r²SCAN+rVV10 run on non-polar o-HfO₂ (Pbcn) containing Sr on 3.12% of the cation sites, charge-balancing vacancies on 1.56% of the O sites and excess uncompensated vacancies on 3.12% of the O sites, zero pressure, one Hf₃₁SrO₆₁ SQS (remark: not checked against measurements; an electronic state is unsure) finished: calculated band gap (counting any defect levels) = 1.1 eV
HSE06 on r²SCAN+rVV10 geometries run on erbium-doped Hf₀.₅Zr₀.₅O₂ in the polar Pca2_1 phase, Er on 6.25% of cation sites with compensating V_O on 1.56% of O sites, (111) film with ε_xx = ε_yy = +2% in the film plane, one Hf₁₅Zr₁₅Er₂O₆₃ SQS supercell, homogeneous reversal, former spacer layers carrying the polarization afterwards and former polar layers acting as spacers (remark: 4f levels left out) finished: calculated band gap (at the transition state) = 5.2 eV